Computed values

The (Mg(Hf)–Si(Hf)) defect complex in polar orthorhombic hafnia in Pca21 was studied in HSE (remark: the host may rearrange around Mg_Hf–Si_Hf(0); the host may rearrange around Mg_Hf(+1)), where its pair binding energy (Fermi level at the host's own trapped hole's level, positive if bound) equals 0.53 eV.